solid Mg(thf)(C5H5)2, crystal of discrete molecules packed in C2/c, 2 f.u. in the primitive cell by r2SCAN-D4//rev-vdW-DF2 (remark: the same calculation in rev-vdW-DF2 missed its lab check on differences between like compounds) -> electronic energy change on sublimation (no vibrational terms) 123.8 kJ mol⁻¹, sublimation enthalpy ΔH_sub at 298 K 116.8 kJ mol⁻¹, ΔE_disp (D4 part of the static sublimation energy) 61.7 kJ mol⁻¹
a-ZrO2-coated a-Al2O3, Al atom (bonded to 3 O at 1.86 to 1.89 Å and 1 Zr at 3.15 Å; 1.7 Å from the defect's centre; 1.6 Å into the amorphous Al2O3 from the interface) at an O vacancy (charge 0; 0.1 Å into the amorphous Al2O3 from the interface) in a stack by r2SCAN ΔSCF on HSE06 geometries (remark: atoms' shifts narrowly missed their lab check; one small model of the interface; the frozen core made Al's shifts 12% off in test molecules) -> Al 2p XPS peak shift toward higher binding energy from the average position inside the amorphous Al2O3 before the defect is introduced -1.21 eV
Ru [P63/mmc], randomly placed Zr atoms on Ru sites, 12.0 per 100 lattice sites by PBEsol -> RMS atomic displacement from lattice sites 0.10 Å, maximum principal strain across cells, referenced to the volume-matched perfect crystal, with an uncertainty of up to 2 percentage points 0.6 %
amorphous indium gallium oxide with an atomic In:Ga ratio of 1:1, In atom (bonded to 5 O; 3.10 Å from the defect) at interstitial H (charge +1; as a hydroxyl; nearest metals Ga at 2.5 Å, In at 2.7 Å, In at 2.7 Å, Ga at 2.8 Å and In at 3.1 Å) by r²SCAN (remark: such values missed their lab check, which had only other elements; a learned potential made the glass; the sign means little, as η is near 1) -> ¹¹⁵In nuclear quadrupole coupling constant (C_Q) 264 MHz, quadrupolar asymmetry 0.95
amorphous Ga-Zn oxide (Ga:Zn = 5:1), O atom (bonded to 2 Ga and 1 Zn; 2.40 Å from the defect) at an O vacancy (charge +2; the missing O was bonded to 3 Ga; nearest metals Ga at 2.0 Å, Ga at 2.1 Å, Ga at 2.7 Å, Ga at 2.7 Å and Zn at 3.2 Å) by LAK on r2SCAN geometries (remark: such values missed their lab check; a learned potential made the glass) -> C_Q(¹⁷O) 5.70 MHz
amorphous SiO2 with a free OH coverage of 1.4 per nm², ligand transfer O* + Hacac → O-H* + acac*, which hands acac to a top Si atom (originally bonded to 4 O), 1.45 nm² supercell by RPBE//r2SCAN+rVV10 (remark: not checked against measurements; another Si also takes a fifth neighbour, which the equation doesn't show; one patch of a glass that a learned potential made; the site is in a strained three-membered ring; the surface is metastable, as it has a lower form) -> energy change of reaction from isolated reactants to product, with the surface in its lowest-energy structure found -0.57 eV
amorphous In-Ga-Zn oxide (In:Ga:Zn = 3:2:1), O atom (bonded to 4 In; 3.00 Å from the defect) at an O vacancy holding one H (charge +1; as H on metal; the missing O was bonded to 3 In and 1 Ga; nearest metals In at 2.1 Å, In at 2.3 Å, In at 2.3 Å, Ga at 2.4 Å and Ga at 3.7 Å) by HSE06 on r2SCAN geometries (remark: such values missed their lab check; a learned potential made the glass) -> C_Q(¹⁷O) -1.76 MHz
amorphous oxide with a metal composition of In:Ga:Zn = 5:1:3, O atom (neighbours Zn at 1.97 Å (which has 4 O), Zn at 2.10 Å (5 O), In at 2.10 Å (6 O), In at 2.15 Å (5 O)), sample 6, generated by quenching, no defect introduced, smeared by 1 eV, energy axis anchored to the peak position measured for ZnO by r2SCAN with a full core hole (remark: not checked against measurements; a learned potential made the glass) -> O K-edge absorption cross section at the 1st of 3 peaks 0.98 Mb, O K-edge absorption cross section at the 2nd of 3 peaks 0.69 Mb, O K-edge absorption cross section at the 3rd of 3 peaks 0.77 Mb
hydroxylated wurtzite ZnO(0001), with 5.6 bridging OH per nm², C atom (bonded to H and 2 O, and to O of the surface) of intact adsorbed HCOOH, coverage 0.92 per nm² by r2SCAN on r2SCAN+rVV10 geometries (remark: the slab has an unscreened polarization field; at best metastable, as a reacted form is lower; a bond of the surface opens) -> Bader atomic charge q(C) in the electronic ground state 1.59 e, Bader charge on core-ionised C, counting the hole's positive charge 0.46 e, extra electrons in the adsorbate's Bader volumes with the core hole relative to the ground state (overestimate of charge transfer) 0.63
one additional He atom incorporated in an amorphous WSi2 matrix, averaged over cells, tunneling neglected by PBEsol + harmonic transition-state theory on rescaled r2SCAN geometries and vibrations (remark: not checked against measurements; a most stable site has a host atom moved to another place, and a lower one may have been missed; for H in metallic glasses such barriers are mostly above the measured ones; a learned potential made the glass; may be off by several orders of magnitude) -> log₁₀ D (D in m²/s) at 25 °C -47.8, log₁₀ D (D in m²/s) at 100 °C -39.5, log₁₀ D (D in m²/s) at 400 °C -24.8
reaction Ir(EtCp)(cod)* + O* → Ir(cyclo[C(CHCH3)CHCHCHCH])(cod)* + OH* on Ir(211), cod: 1,5-cyclooctadiene by rev-vdW-DF2 (remark: this method puts whole depositions too far uphill; an adsorbate's ring lies on the surface, and has nearly left its metal) -> reaction energy relative to isolated adsorbed species, without coadsorbate interactions -0.82 eV
monoclinic ZrO2 [P21/c], Cl on O's site next to Ta on Zr's site, charge +1, spin 1/2, on the O site with 3 Zr at a mean 2.09 Å, about C1 symmetry, nucleus: O with 2 Zr at 2.08 to 2.11 Å and 1 Ta at 2.10 Å, 2.1 Å from the atom with the most spin by DD-PBE0 on HSE06 geometries -> ¹⁷O isotropic hyperfine coupling constant 2.27 MHz, anisotropic ¹⁷O hyperfine coupling constant b (A∥ = a + 2b) -4.76 MHz, ¹⁷O quadrupolar coupling constant CQ -2.44 MHz, Voronoi spin population of the atom 0.050 electrons
Ga(CH3)3 + SiCl(CH3)3 → Ga(CH3)2Cl + Si(CH3)4 (gas-phase ligand exchange) by ωB97X-D3(BJ) -> bond length r(Ga–C) (reactant 1, reacting bond) 1.97 Å, Ga-C Mayer BO (reacting bond, reactant 1) 1.03, first reactant's Hirshfeld charge on gallium 0.52 e, length of the reacting Si–Cl bond in the second reactant 2.08 Å, Mayer bond index for the Si-Cl bond that reacts in the second reactant 1.09, Hirshfeld charge on Si in the second reactant 0.39 e
cubic MgO [Fm-3m, #225], Re_Mg defect, charge state +2, 3 unpaired electrons, free-carrier scattering neglected, defect concentration 1 × 10²⁰ cm⁻³ by PBEsol (partly with r2SCAN force constants) + T-matrix and Boltzmann transport (remark: the same calculation in r2SCAN missed its lab check on dopants that give free carriers; the defect's scattering is probably a little low; leaves out scattering by the defect's spin or reorientation) -> phonon thermal conductivity at 200 K 47.3 W/mK, phonon thermal conductivity at 400 K 28.3 W/mK, phonon thermal conductivity at 600 K 19.3 W/mK
clean (110) surface of molybdenum, band of the symmetric C-H stretch of CH2 bonded to C and Zn (one mode per cell) at the reacting site after the step ZnEt2 → ZnEt* + Et*, 1.1 nm² surface cell by r2SCAN+rVV10 (remark: the product may have lower forms) -> mean bond distance of the stretching bonds 1.097 Å, Cartesian force constant of the bonded pair projected onto the bond axis 29.0 eV/Å²
hafnon (HfSiO4), B_Si-F_O pair, charge +1, spin 1/2, about Cs symmetry, nucleus: B with 3 O at 1.35 to 1.43 Å, part of the defect, 1.43 Å from the atom with the most spin by HSE06 (remark: in a test radical the isotropic part was over 25% off the all-electron value) -> a_iso(¹¹B) -28.1 MHz, dipolar hyperfine coupling T of ¹¹B (A∥ = a_iso + 2T) 4.40 MHz